{"compound": "NaFe₂O₂N", "space_group": "P2₁", "method": "r²SCAN", "volume per atom [Å³/atom]": 12.7}
{"compound": "zinc cobalt oxide ZnCo₄O₅", "space_group": "I-4", "method": "PBE+U", "density [g/cc]": 5.16}
{"compound": "manganese niobium oxide MnNbO₄", "space_group": "I4₁md", "method": "GGA-PBE", "ΔH_f [eV per atom]": -2.21}
{"compound": "Sc₂CI₂", "space_group": "Ibam", "method": "HSE", "computed E_gap [eV]": 2.24}
{"compound": "lithium manganese silicate", "space_group": "Pmn2₁", "method": "GGA-PBE", "magnetic moment [μB per atom]": 0.00}
{"compound": "potassium copper zirconium telluride KCuZrTe₃", "space_group": "Cmcm", "method": "r²SCAN", "density [g/cc]": 5.35, "formation energy ΔE_cp relative to the most competing phases [meV per atom]": -41, "cohesive energy E_c [eV per atom]": 3.83, "density of states at the Fermi level [per eV per atom]": 0.04}
{"compound": "cadmium antimonide Cd₃Sb₂", "space_group": "P-1", "method": "HSE", "computed E_g^dir [eV]": 0.31}
{"compound": "SrAu₄Cd₂ intermetallic", "space_group": "I4/mmm", "method": "r²SCAN", "volume per atom [Å³/atom]": 21.0}
{"compound": "Mn4Co2Si3", "space_group": "Amm2", "method": "r²SCAN", "volume per atom [Å³/atom]": 12.1}
{"compound": "CuAu₇ intermetallic", "space_group": "C2/m", "system": "temperature: 800", "method": "PET-MAD, by heating in classical dynamics", "transition temperature T_tr for the first symmetry change of the mean structure (uMLIP molecular dynamics) [K]": 175}
{"compound": "SrCr2As2", "space_group": "I4/mmm", "method": "GGA-PBE", "magnetic moment [μB per atom]": 0.00}
{"compound": "strontium hexafluorosilicate", "space_group": "R-3", "method": "HSE", "computed E_g^dir [eV]": 10.10}
{"compound": "cesium nickel iron oxide Cs₂NiFeO₄", "space_group": "I-4", "method": "r2SCAN+U", "largest atom-resolved magnetic moment [Bohr magnetons]": 3.61, "magnetization [T]": 0.16, "FM stabilisation energy against the most favourable competing order [meV per magnetic atom]": -423}
{"compound": "cesium hafnium chloride", "space_group": "Fm-3m", "method": "r2SCAN+U", "density [g/cc]": 3.78, "formation energy ΔE_cp relative to the most competing phases [meV per atom]": -125, "experiment": "density = 3.9 g/cm³ (single crystal)"}
{"compound": "cadmium manganese chloride CdMn₂Cl₆", "space_group": "Pnnm", "method": "r2SCAN+U", "magnetic moment [μB per atom]": 0.00}
{"compound": "NaSiBO4", "space_group": "I-4", "method": "r²SCAN", "ΔH_f [eV per atom]": -2.72}